[DFT-PBEsol] SrGe5Te6 [C2/m], on the lattice of SrSn5Te6: electron band mass = 0.18 mₑ
[DFT-PBEsol] C4H3OsO4P [Cc], on the lattice of C4H3FeO4P: electron band mass = 3.09 mₑ